Simulation summary

Compound	System	Method	Remark	Result
V_O + 2H defect close to the β-Ga2O3(-201)/amorphous Al2O3 interface	0.7 Å into the a-Al2O3 from interface 2	r2SCAN meta-GGA	one site in one model; the passivant doesn't stay bonded at the defect; its depth differs with its charge; this method missed its lab check	O–H bond length in charge state +4 0.991 angstrom; O-H stretch harmonic vibrational frequency in the +4 charge state 3197 cm-1; anharmonic O–H stretching frequency, charge state +4 2851 cm-1; harmonic O-D stretching-mode wavenumber in the +4 charge state 2327 cm-1; anharmonic stretch wavenumber of the O-D bond, charge +4 2147 cm-1
a Si dangling bond (backed by two Si and one O) with added OH near the interface of Al2O3 on Si(001)	0.6 Å into the Si from interface 1, the upper (001) face of Si against Al2O3	r2SCAN meta-GGA	one site in one model; this method missed its lab check	O–H bond length in charge state 0 0.996 angstrom; O-H stretch harmonic vibrational frequency in the 0 charge state 3049 cm-1; anharmonic O–H stretching frequency, charge state 0 2655 cm-1; harmonic O-D stretching-mode wavenumber in the 0 charge state 2220 cm-1; anharmonic stretch wavenumber of the O-D bond, charge 0 2014 cm-1
Si dangling bond (backed by two Si and one Ge) with added OH near the interface of HfO2/SiO2 on Si0.5Ge0.5(001) strained to Si	0.6 Å from interface 1 into the Si0.5Ge0.5, whose upper (001) face abuts SiO2	r2SCAN meta-GGA	one site in one model; its depth differs with its charge; this method missed its lab check	O–H bond length in charge state 0 0.962 angstrom; O-H stretch harmonic vibrational frequency in the 0 charge state 3805 cm-1; anharmonic O–H stretching frequency, charge state 0 3630 cm-1; harmonic O-D stretching-mode wavenumber in the 0 charge state 2770 cm-1; anharmonic stretch wavenumber of the O-D bond, charge 0 2677 cm-1
a Ga dangling bond (backed by three N) with added OH near the interface of SiO2 on the polar faces of Al0.25Ga0.75N	0.6 Å into the Al0.25Ga0.75N from interface 1, the metal face, (0001), of Al0.25Ga0.75N against SiO2	r2SCAN meta-GGA	one site in one model; the passivant also bonds to other atoms; this method missed its lab check	O–H bond length in charge state 0 0.972 angstrom; O-H stretch harmonic vibrational frequency in the 0 charge state 3601 cm-1; anharmonic O–H stretching frequency, charge state 0 3384 cm-1; harmonic O-D stretching-mode wavenumber in the 0 charge state 2621 cm-1; anharmonic stretch wavenumber of the O-D bond, charge 0 2507 cm-1